Calculated properties

Task: estimate the r²SCAN result for Ti2SnSb [P-6m2, hexagonal].
Answer: formation energy from the elements -0.37 eV atom⁻¹